Y2ScN3 [Immm] / mTASK / hole eff. mass (directional harmonic avg.): 0.377 mₑ